{"compound": "GaAs", "space_group": "F-43m", "system": "interstitial O at the Ga core of the 30° Shockley partial, Burgers vector 1/6⟨112⟩, line along ⟨110⟩, glide plane (111), core structure: glide set, with its core atoms paired along the line, one defect per 16.0 Å of line", "method": "HSE06 on r2SCAN geometries", "remark": "not checked against measurements", "equilibrium charge state q at the dislocation core for EF = E_VBM + Eg/2 [e]": 0.00, "ground-state charge of the defect in bulk material away from the dislocation, EF at the middle of the band gap [e]": 0.00, "(0/-2) transition level above the bulk valence band maximum for the defect in bulk material [eV]": 1.26}